First-principles data

ωB97M-V//ωB97X-D3(BJ) run on gas-phase ion-pair formation e⁻ + Mg(SiMe3)Cl → Mg(SiMe3)⁺ + Cl⁻ + e⁻ (remark: not checked against measurements) finished: thermochemical threshold energy at 0 K = 7.00 eV
ωB97M-V//ωB97X-D3(BJ) run on the gas-phase dissociative ionization e⁻ + MoO2H(iPr-amd) → MoO2H + iPr-amd⁺ (rearranged) + 2 e⁻, iPr-amd: N,N'-diisopropylacetamidinato (remark: not checked against measurements) finished: thermochemical threshold energy at 0 K = 10.11 eV
r²SCAN-D4//ωB97X-D3(BJ) run on the gas-phase dissociative electron attachment e⁻ + Ni(OH)(dmap) → Ni(dmap) + OH⁻, dmap: 1-dimethylamino-2-propoxo (remark: not checked against measurements) finished: thermochemical threshold energy at 0 K = 2.72 eV
PBE0-D3(BJ)//ωB97X-D3(BJ) run on gas-phase dissociative ionization e⁻ + BMe2(dmp) → BMe(dmp)⁺ + CH3 + 2 e⁻, dmp: 3-dimethylaminopropyl (remark: not checked against measurements) finished: thermochemical threshold energy at 0 K = 8.05 eV